Calculated properties

Calculations on Ba2Ir3O10 [C2/m] with HSE06 yield an electronic permittivity of 8.50, a refractive index of 2.91, a birefringence of 0.415, a reflectance below the gap of 0.239 and an electronic polarisability of 33.3 Å³ per formula unit.